NbW$_{3}$S$_{8}$ in Pm, atomically thin sheet, 2 ML by LDA → density of states within about 0.2 eV of the Fermi energy 0.305 states/eV per atom